formula & system & method & remark & average formation energy per adsorbate at a coverage of 0.7 nm⁻², relative to gas-phase CH$_4$, H$_2$O and H$_2$ [eV] & average formation energy per adsorbate at a coverage of 7.1 nm⁻², relative to gas-phase CH$_4$, H$_2$O and H$_2$ [eV] \\
\hline
layer of adsorbed CH$_3$O on the Al/Cu-terminated (101) facet of θ-CuAl$_2$ & slab area 1.41 × 10⁻¹⁴ cm² per cell & rev-vdW-DF2 & not checked against measurements & -0.16 & -0.15 \\